First-principles data

PbZnTe2 [R3m], on the lattice of HgZnTe2 / PBEsol (remark: doubtful) / electronic DOS in a window of about ±0.2 eV centered on the Fermi energy 0.089 states/eV per atom
VReSe4 [P-6m2], pressurized to 1.5 GPa / LDA / electronic DOS in a window of about ±0.2 eV centered on the Fermi energy 0.944 states/eV per atom / largest atomic spin magnetic moment 0.000 Bohr magnetons
WSiC2 [P3m1] / PBE / electronic DOS in a window of about ±0.2 eV centered on the Fermi energy 0.407 states/eV per atom
Ni4GeSi3 [R3], (0001) biaxial strain, ε = +1.5% / PBEsol (remark: doubtful) / electronic DOS in a window of about ±0.2 eV centered on the Fermi energy 0.345 states/eV per atom